Computed values

hexagonal Bi2 Ga1 Zr6 in P-62m | r²SCAN | field gradient Vzz (Ga) -6.38 ×10²¹ V/m² | field gradient's asymmetry (Ga) 0.00 | quadrupole coupling size (Ga) 26.4 MHz | highest NQR line (Ga) 13.2 MHz | field gradient Vzz (Bi) 6.80 ×10²¹ V/m² | field gradient's asymmetry (Bi) 0.00
Rb2EuBr5 in Pnma | r2SCAN+rVV10 | mean Bader basin volume (Rb) 27.1 Å³ | mean Bader basin volume (Eu) 18.5 Å³ | mean Bader basin volume (Br) 38.6 Å³
rhombohedral Ba9 O24 Sc2 Si6 in R-3 | r²SCAN | hole mass (in the ab plane) 10 m_e | hole mass (along c) 7.5 m_e
orthorhombic Al2 Au3 in Pnma | r²SCAN | absorption of a small sphere in water (400 to 700 nm) 13 μm²/μm³ | absorption of a small sphere in water (700 to 1350 nm) 3.2 μm²/μm³
tetragonal As2 Ca2 O1 Sr2 in I4/mmm | r2SCAN+rVV10 shifted to the HSE06 gap | refractive index at long wavelengths 2.59 | electronic permittivity 6.73 | refractive index at 589 nm 2.92 | birefringence at long wavelengths 0.078 | birefringence at 589 nm 0.130 | onset of direct absorption at 1 per μm 1.79 eV
L12 trititanium aluminide in Pm-3m | r²SCAN (remark: metallic, and in good metals electrons carry most of the heat) | bulk over shear modulus 1.61 | longitudinal sound speed 6.82 km/s | transverse sound speed 3.98 km/s | mean sound speed 4.41 km/s | Debye temperature 515 K | minimum lattice thermal conductivity 1.3 W/(m K) [experiment: Ti0.75Al0.25 (alloy, α2): Debye temperature = 495 K (calorimetric, low-temperature calorimetry)]
Zr3TeCl7 in P3m1 | r2SCAN+rVV10 shifted to the HSE06 gap | refractive index at long wavelengths 2.32 | electronic permittivity 5.38 | refractive index at 589 nm 2.46 | birefringence at long wavelengths 0.324 | birefringence at 589 nm 0.278 | onset of direct absorption at 1 per μm 1.29 eV
Ca6Ni2Ag in Immm | r²SCAN | states at the Fermi level 0.67 per eV per atom
orthorhombic Ag1 Ba4 Se3 in Pmmm | r2SCAN+rVV10 | volume 36.7 Å³/atom
triclinic C4 Ca1 Co3 O12 in P1 | HSE | calculated band gap 4.78 eV
La4ScMg in P4/mmm | r²SCAN | magnetic moment 0.04 μB/atom
monoclinic Cs2 Ge2 S5 in C2/c | r2SCAN+rVV10 | electron density of states mass 0.91 m_e | effective density of conduction states at 300 K 2.2e+19 per cm³ | distance to the next conduction band 0.00 eV | hole mass 8.9 m_e | hole density of states mass 7.8 m_e | effective density of valence states at 300 K 5.5e+20 per cm³
AgAu(CN)4 in P2/c | r²SCAN | volume 19.6 Å³/atom
tetragonal Cs4CmO5 in I4 | r²SCAN | sizes of spin moments (with spin-orbit coupling, Cm) 4.34 μB | sizes of spin moments (with spin-orbit coupling, O) 0.23 μB | net spin moment (with spin-orbit coupling) 3.83 μB per formula unit
tetragonal Mg1 Ni4 P2 in P42/mnm | r²SCAN (remark: metallic, and in good metals electrons carry most of the heat) | bulk over shear modulus 2.73 | longitudinal sound speed 6.42 km/s | transverse sound speed 3.18 km/s | mean sound speed 3.57 km/s | Debye temperature 464 K | minimum lattice thermal conductivity 1.4 W/(m K)
triclinic C15H14CoN2O4 in P-1 | r2SCAN+rVV10 | gap slope with pressure 67.5 meV/GPa | calculated gap slope with log volume -1.02 eV | calculated least direct gap slope with log volume -1.01 eV | log moment slope with log volume 0.02 | hydrostatic bulk modulus 15.0 GPa